## Li6NBr3 [No. 87], -4.5% strain along [100], no Poisson relaxation
PBE results
mean nearest-neighbour distance: 2.130 Å
minimum distance from Li to its nearest neighbors: 1.899 Å
longest Li bond length in the first coordination shell: 1.916 Å

## RhCuAl2 [No. 99], +2% biaxial (001) strain at constant perpendicular cell length
PBE results
mean nearest-neighbour distance: 2.571 Å
minimum distance from Cu to its nearest neighbors: 2.573 Å
longest Cu bond length in the first coordination shell: 2.832 Å

## CdZnSeTe [No. 160], at the lattice parameters of MgZnSeTe
PBEsol results
mean nearest-neighbour distance: 2.514 Å
average nearest-neighbor distance at the 4-coordinate Cd site: 2.655 Å

## matlockite-type BaFI [No. 129], -2.25% strain along [110], no Poisson relaxation
PBE results
mean nearest-neighbour distance: 2.980 Å
minimum distance from Ba to its nearest neighbors: 2.696 Å
longest Ba bond length in the first coordination shell: 2.696 Å

## HfSnO4 [Cmmm], +2.4% uniaxial strain along [100], other dimensions held
PBEsol results
mean nearest-neighbour distance: 2.081 Å
minimum distance from O to its nearest neighbors: 2.077 Å
longest O bond length in the first coordination shell: 2.128 Å

## VCr2AlO6 [No. 146], +2% biaxial (0001) strain at constant perpendicular cell length
PBE results
remark: not the ground state
mean nearest-neighbour distance: 1.972 Å
minimum distance from Cr to its nearest neighbors: 2.007 Å
longest Cr bond length in the first coordination shell: 2.067 Å

## Sn3SSe5 [No. 156], -4.5% strain along [0001], no Poisson relaxation
PBE+D3(BJ) results
mean nearest-neighbour distance: 2.691 Å
minimum distance from Se to its nearest neighbors: 2.707 Å
longest Se bond length in the first coordination shell: 2.714 Å

## Ba3SnNb2O9 [No. 164], under +1.5% shear between [11-20] and [1-100]
PBEsol results
mean nearest-neighbour distance: 2.167 Å
minimum distance from O to its nearest neighbors: 1.901 Å
longest O bond length in the first coordination shell: 2.126 Å